Calculated properties

At the DFT-r2SCAN level, fcc Rh symmetric tilt Σ5 (210)/[001] GB with C solute (0.81 nm² per solute atom) (remark: this method missed its lab check) shows a lowest segregation energy, referenced to an interstitial site in bulk Rh (negative values favour segregation) of -1.05 eV.